tetragonal V₂PdAuNi₈ (P-4m2); PET-OMat-S (machine-learned potential); volume 12.1 Å³/atom
Sc6WSb2 (P31m), neutral Sb-on-Sc antisite (12-fold site), 27-atom cell, from the pure elements; AM05 (remark: doubtful: it includes the strain energy of another functional's geometry); defect formation energy 0.52 eV
zinc orthosilicate phase II, Fe(Zn), on 1 of 12 sublattice sites; DFT (PBEsol); net spin moment of the cell 4.074 μB; largest spin moment on one atom 3.347 μB
tetragonal V₂PdAu₅ (I4/mmm); DFT (PBEsol) (remark: doubtful: the cell and its end members may not have kept one structure); energy of mixing from VPd3 and VAu3 in the Pm-3m structure 1.128 meV/atom
Pt4NiGa (Cmmm), (100) surface, 7.8 Å film; PBEsol+SOC; work function 5.33 eV
YLuTa2O8 (C2), Mo substituting for Ta (site 1 of 2), 1 in 4; vdW-DF-C09; net spin moment of the cell 1 μB; largest spin moment on one atom 0.720 μB
cubic TaNbWRu (F-43m); DFT (r2SCAN); mean Fermi velocity 3.953 10⁵ m/s
tetragonal MgRu₂Ge₂ (I4/mmm), (100)-oriented surface, slab thickness = 4.2 Å; DFT (PBEsol); work function 4.54 eV
Ta2W2O11 (R-3m), sheet, 1 layer; HISS; calculated band gap 5.22 eV
Nb4WSi3 (I4/mcm); DFT (r2SCAN); density of states within about 0.4 eV of the Fermi level 0.537 states/eV per atom
cubic LiNi₂Si (Fm-3m), (110)-oriented surface, slab thickness = 3.9 Å; DFT (r2SCAN); mean distance to the nearest neighbour 2.385 Å; distance between the film's outermost nuclei 3.452 Å; shortest distance between two atoms 2.287 Å
monoclinic NbWMo₂C₂ (P2₁), (001)-oriented surface, slab thickness = 6.1 Å; DFT (r2SCAN); mean distance to the nearest neighbour 2.077 Å; distance between the film's outermost nuclei 4.596 Å; shortest distance between two atoms 2.017 Å